Simulation summary

Q: What does r2SCAN give for an Al atom occupying a Sc lattice site complexed with a F atom occupying an O lattice site in cubic Sc2O3 (#206) (+1 charge state, on the 6-fold coordinated Sc site (Sc–O = 2.12 Å)) (remark: such values missed their lab check, which had only other elements)?
A: The initial-state contribution to the Sc 2p XPS binding-energy shift from the pristine crystal, averaged over 2 atoms 2.6 Å from the defect centre is 0.43 eV, the initial-state ΔBE(Sc 2p) vs. defect-free crystal (single atom at r = 3.0 Å from defect center) is 0.35 eV and the initial-state contribution to the Sc 2p XPS binding-energy shift from the pristine crystal, averaged over 2 atoms 4.0 Å from the defect centre is 0.22 eV.